{"compound": "a-Al2O3", "method": "r2SCAN on r2SCAN+rVV10 cells", "remark": "a learned potential made the glass", "static dielectric constant": 7.99, "electronic dielectric constant": 2.79}